{"formula": "Ti6BGa2", "sg": "P-62m", "xc": "PET-OMAD-S (machine-learned potential)", "bulk modulus B [GPa]": 124}
{"formula": "tetragonal ordered Mg0.5Zn0.5F2", "sg": "I41md", "xc": "SevenNet-l3i5+D3(BJ) (machine-learned potential)", "bulk modulus B [GPa]": 99}
{"formula": "orthorhombic ScTaGe4", "sg": "F222", "xc": "SevenNet-l3i5 (machine-learned potential)", "bulk modulus B [GPa]": 113}
{"formula": "Rh2CoCu3Ni2", "sg": "Fmm2", "xc": "PET-OMat-S (machine-learned potential)", "bulk modulus B [GPa]": 166}